DFT results

When trimethoxy(phenyl)silane adsorbed on Cu (111), bare (simulation cell cross-section 1.48 nm²) is calculated with r²SCAN+rVV10, the shortest distance from the molecule's C to the surface's Cu is 2.20 Å and the q_Bader of the adsorbed molecule is -0.25 e.